Compound & Symmetry & Functional & Remark & Average electron effective mass [m_0] \\
\hline
rhombohedral Pb$_{3}$Sn$_{2}$S$_{4}$Se & No. 160 & r2SCAN & doubtful: the gap is so narrow that the bands may be inverted & 0.11 \\